DFT results

When ScBa₂AsS₆ (Fm3̄m) is calculated with HSE06, the computed E_gap is 0.00 eV.